Calculated properties

AlCl3I adsorbed on Al/Cu-terminated η2-CuAl(001) (axes b < c < a)
functional: rev-vdW-DF2
remark: some starts fell apart, so it may be short-lived
d_min(Al–Cu), adsorbate Al to surface Cu: 2.31 Å
shortest adsorbate-surface Al-Al bond length: 3.07 Å
d_min(Cl–Al), adsorbate Cl to surface Al: 2.31 Å
d_min(I–Al), adsorbate I to surface Al: 2.83 Å
longest Al–Cl bond in the adsorbed species: 2.54 Å
intramolecular Al–I bond length of the adsorbed species: 2.75 Å

amorphous indium gallium zinc oxide with an atomic ratio of In:Ga:Zn = 5:1:3, O atom (bonded to 2 In and 1 Zn; to 2 In and 2 Zn without the defect; 3.09 Å from the defect) at an O vacancy (charge +2; the missing O was bonded to 2 In and 2 Zn; nearest metals In at 2.3 Å, In at 2.5 Å, Zn at 2.5 Å, Zn at 2.7 Å and Zn at 2.8 Å)
functional: r2SCAN
remark: such values missed their lab check; a learned potential made the glass; includes a lasting rearrangement of the glass
¹⁷O QCC (C_Q): 4.20 MHz
asymmetry parameter of the nuclear quadrupole interaction: 0.68